DFT results

LiTi3N4 in Pm-3m; r²SCAN; bulk modulus B_0: 272 GPa
ordered Zr0.75Ti0.25Pt in P1; GGA-PBEsol; V/N: 18.0 Å³ per atom
15R-ZnS in R3m, (11-20) surface; r²SCAN; specific surface energy: 0.51 J m⁻²
KNa2P9 in P1; HSE; total magnetic moment per atom: 0.00 Bohr magnetons per atom
CuAl3SiAs4Se in P1, (-122) surface; r²SCAN (remark: may be polar); specific surface energy: 0.77 J m⁻²
HfSnSe4 in P4122; r²SCAN; bulk modulus B_0: 38 GPa
YAuO2 in R-3m; r²SCAN; avg. screening shift (O 1s): 1.35 eV
Ca3Y2Te3Se2 in R3m; r2SCAN+rVV10; G-modulus: 32 GPa; tensile modulus: 80 GPa
PtSnSe in P213, gap: HSE06, wavelength: 589, thickness: 500; r2SCAN+rVV10 with independent particles and HSE06's gap; polarization-dependent absorption edge shift: 0.00 eV; absorption coefficient at 589 nm: 49.66 per μm; theoretical maximum solar cell efficiency for a film 500 nm thick: 20.3 %; ion-clamped dielectric constant within the independent-particle approximation (IPA): 19.97
LuInN2 in P3m1, temperature: 300; r²SCAN; lattice contribution to the c-axis thermal conductivity at 300 K from Boltzmann transport theory at the r2SCAN level: 13.47 W m-1 K-1
VMn7Co4Zn2Ga2 in P-42m; r²SCAN; total magnetic moment per atom: 0.26 Bohr magnetons per atom
BiAsO3 in Pnn2; r2SCAN+D4; formation energy: -1.36 eV atom⁻¹
Zn4SiO6 in I-42d, temperature: 300, bands: hse06, carriers: electrons, doping: 19; AMSET (r2SCAN's bands fitted to HSE06's, without spin-orbit coupling); n-type Seebeck coefficient S (10¹⁹ cm⁻³, 300 K, AMSET): -153 μV K⁻¹; peak n-type thermoelectric power factor S²σ at 300 K from AMSET: 3.4 μW/(cm K²); peak n-type thermoelectric power factor S²σ at 300 K along the most favorable axis, from AMSET: 3.4 μW/(cm K²); best-to-worst-axis S²σ ratio at 300 K from AMSET, at the electron concentration that maximizes the best-axis S²σ: 1.0; maximum figure of merit zT under electron doping at 300 K using an assumed lattice thermal conductivity: 0.09
LaAcAl2O6 in P4/mmm; HSE; V/N: 11.1 Å³ per atom
Se8S in C2; perturbation theory (r2SCAN); ε_inf specified in the AMSET settings: 9.9
CsYP2Se6 in P312, (0001) surface; r2SCAN+rVV10; specific surface energy: 0.19 J m⁻²